Calculated properties

Q: What does r2SCAN+SOC give for orthorhombic Co4ZrTaSi4 [Cmmm, no. 65] ((001) in-plane biaxial strain of +1.6%, no out-of-plane cell relaxation)?
A: The N(E) within ~0.2 eV of E_F is 0.427 states/eV per atom, the strain energy is 10.47 meV atom⁻¹ and the ⟨σ_∥⟩ (tension positive) is 7.845 GPa.

Task: estimate the hybrid DFT (HSE06) result for rhombohedral ordered In0.5Al0.5Bi [R3m, no. 160].
Answer: N(E) within ~0.2 eV of E_F 0.029 states/eV per atom

Task: estimate the DFT (r2SCAN) result for orthorhombic NiSb2 (nickel diantimonide) [Pnnm, no. 58].
Answer: N(E) within ~0.2 eV of E_F 0.418 states/eV per atom, Hill-averaged shear modulus G_H 49.44 GPa, Young's modulus E in the Hill approximation 126.6 GPa, Poisson's ratio ν_H in the Hill approximation 0.281, polycrystalline longitudinal sound velocity 4.523 km s⁻¹ and speed of sound (shear waves, polycrystal) 2.498 km s⁻¹

Task: estimate the DFT (r2SCAN) result for orthorhombic LaCeIr2Ga6 [Amm2, no. 38] ((001)-plane biaxial strain: -1%).
Answer: N(E) within ~0.2 eV of E_F 0.861 states/eV per atom, strain energy 1.075 meV atom⁻¹ and ⟨σ_∥⟩ (tension positive) -1.028 GPa

Task: estimate the DFT (r2SCAN) result for Ta2TiSi2C5 [P3m1].
Answer: N(E) within ~0.2 eV of E_F 0.280 states/eV per atom

Task: estimate the PBEsol+SOC result for tetragonal Ti5Cr [P4/mmm, no. 123].
Answer: N(E) within ~0.2 eV of E_F 1.797 states/eV per atom

Q: What does AM05 give for La2Sc3P4As [Imm2] (+1.6% biaxial strain in the (010) plane)?
A: The N(E) within ~0.2 eV of E_F is 0.126 states/eV per atom.

Q: What does DFT (r2SCAN) give for tetragonal Ge3Si2C [I-4m2, no. 119] ((001)-plane biaxial strain: -0.5%)?
A: The N(E) within ~0.2 eV of E_F is 0.025 states/eV per atom, the strain energy is 0.591 meV atom⁻¹ and the ⟨σ_∥⟩ (tension positive) is -0.996 GPa.